{"formula": "Ba4BiITe2", "sg": "I4/mmm", "xc": "LAK", "remark": "doubtful", "electron band mass [m0]": 0.36}
{"formula": "HgIInTe", "sg": "P3m1", "case": "(0001)-plane biaxial strain: -1.6%", "xc": "DFT (LDA)", "electron band mass [m0]": 0.10}
{"formula": "IInSe", "sg": "P3m1", "xc": "HSE06+D3", "electron band mass [m0]": 0.45}
{"formula": "ordered Mg0.8Zn0.2S", "sg": "R3m", "case": "uniaxial strain ∥ [11-20]: +1.5%", "xc": "AK13", "electron band mass [m0]": 0.45}